DFT results

According to r2SCAN meta-GGA, Al3CuPd2Zn3 [P-62m] has an imaginary part of the dielectric constant due to interband transitions at 3 eV of 14 and an imaginary part of the dielectric constant due to interband transitions at 5 eV of 6.3.
According to r2SCAN meta-GGA, Nb3Ru5B2 [P4/mbm] has an imaginary part of the dielectric constant due to interband transitions at 0.5 eV of 3.7, an imaginary part of the dielectric constant due to interband transitions at 0.75 eV of 6.9, an imaginary part of the dielectric constant due to interband transitions at 1 eV of 18, an imaginary part of the dielectric constant due to interband transitions at 1.25 eV of 26, an imaginary part of the dielectric constant due to interband transitions at 1.5 eV of 27 and an imaginary part of the dielectric constant due to interband transitions at 2 eV of 32.
At the r2SCAN meta-GGA level, GeLaRh2Sn [P4/nmm] shows an imaginary part of the dielectric constant due to interband transitions at 0.5 eV of 39, an imaginary part of the dielectric constant due to interband transitions at 0.75 eV of 45, an imaginary part of the dielectric constant due to interband transitions at 1 eV of 43, an imaginary part of the dielectric constant due to interband transitions at 1.25 eV of 26, an imaginary part of the dielectric constant due to interband transitions at 1.5 eV of 16 and an imaginary part of the dielectric constant due to interband transitions at 2 eV of 16.
At the r2SCAN meta-GGA level, CuIn3Pd12 [P4/mmm] shows an imaginary part of the dielectric constant due to interband transitions at 3 eV of 9.8 and an imaginary part of the dielectric constant due to interband transitions at 5 eV of 5.7.
According to r2SCAN meta-GGA, NbPt8 [I4/mmm] has an imaginary part of the dielectric constant due to interband transitions at 0.5 eV of 93, an imaginary part of the dielectric constant due to interband transitions at 0.75 eV of 62, an imaginary part of the dielectric constant due to interband transitions at 1 eV of 48, an imaginary part of the dielectric constant due to interband transitions at 1.25 eV of 44, an imaginary part of the dielectric constant due to interband transitions at 1.5 eV of 41 and an imaginary part of the dielectric constant due to interband transitions at 2 eV of 31.
According to r2SCAN meta-GGA, Co2MgNb [Fm-3m] has an imaginary part of the dielectric constant due to interband transitions at 0.5 eV of 14, an imaginary part of the dielectric constant due to interband transitions at 0.75 eV of 15, an imaginary part of the dielectric constant due to interband transitions at 1 eV of 21, an imaginary part of the dielectric constant due to interband transitions at 1.25 eV of 25, an imaginary part of the dielectric constant due to interband transitions at 1.5 eV of 29 and an imaginary part of the dielectric constant due to interband transitions at 2 eV of 30.
At the r2SCAN meta-GGA level, CoMnRh2 [P4/mmm] shows an imaginary part of the dielectric constant due to interband transitions at 0.5 eV of 44, an imaginary part of the dielectric constant due to interband transitions at 0.75 eV of 28, an imaginary part of the dielectric constant due to interband transitions at 1 eV of 25, an imaginary part of the dielectric constant due to interband transitions at 1.25 eV of 34, an imaginary part of the dielectric constant due to interband transitions at 1.5 eV of 31 and an imaginary part of the dielectric constant due to interband transitions at 2 eV of 25.
According to r2SCAN meta-GGA, Mg6NSi2 [Fm-3m] has an imaginary part of the dielectric constant due to interband transitions at 0.5 eV of 29, an imaginary part of the dielectric constant due to interband transitions at 0.75 eV of 7.6, an imaginary part of the dielectric constant due to interband transitions at 1 eV of 2.8, an imaginary part of the dielectric constant due to interband transitions at 1.25 eV of 1.7, an imaginary part of the dielectric constant due to interband transitions at 1.5 eV of 9.9 and an imaginary part of the dielectric constant due to interband transitions at 2 eV of 33.
According to r2SCAN meta-GGA, AgAu6GeSr2 [C2/m] has an imaginary part of the dielectric constant due to interband transitions at 3 eV of 5.9 and an imaginary part of the dielectric constant due to interband transitions at 5 eV of 4.4.
According to r2SCAN meta-GGA, Hf3S [Cmcm] has an imaginary part of the dielectric constant due to interband transitions at 3 eV of 16 and an imaginary part of the dielectric constant due to interband transitions at 5 eV of 8.4.
According to r2SCAN meta-GGA, AgGa5 [P4/mmm] has an imaginary part of the dielectric constant due to interband transitions at 0.5 eV of 126, an imaginary part of the dielectric constant due to interband transitions at 0.75 eV of 85, an imaginary part of the dielectric constant due to interband transitions at 1 eV of 75, an imaginary part of the dielectric constant due to interband transitions at 1.25 eV of 52, an imaginary part of the dielectric constant due to interband transitions at 1.5 eV of 38 and an imaginary part of the dielectric constant due to interband transitions at 2 eV of 22.
According to r2SCAN+rVV10, BiCoGaLa2 [P4/mmm] has an imaginary part of the dielectric constant due to interband transitions at 3 eV of 18 and an imaginary part of the dielectric constant due to interband transitions at 5 eV of 8.0.